TiV6Mn2 (C2/m, No. 12); rVV10; electronic density of states near the Fermi level (within about 0.2 eV): 1.016 states/eV per atom
PdFe5B2 (Immm), spins ferromagnetic; GGA-PBEsol; length of lattice vector a: 2.856 Å; lattice constant b: 5.337 Å; cell length c: 10.74 Å; theoretical density: 8.262 g/cc; mean nearest-neighbor separation: 2.100 Å